Task: estimate the r2SCAN result for Ta6Nb3Pt in P2_1/m.
Answer: resistivity times mean free path along worst axis 17.2 ×10⁻¹⁶ Ω m²